[DFT (PBEsol)] monoclinic Co₃Ag₂Al (C2/m): total magnetic moment per atom = 0.75 Bohr magnetons per atom